DFT results

Within DFT (PBEsol), CaGaN in P4/nmm (-1.6% biaxial strain in the (001) plane) is found to have a calculated electronic band gap of 0.00 eV.
BaSrTi$_2$O$_6$ (BST 50/50) in Cm was studied in DFT (r2SCAN), where its calculated electronic band gap equals 2.50 eV. Experiment gives Ba0.5Sr0.5TiO3 (alloy, Pm-3m) an optical gap of 3.2 eV (film, spin-coated at 8000 rpm on Si, annealed at 850 C, Tauc plot from reflectance).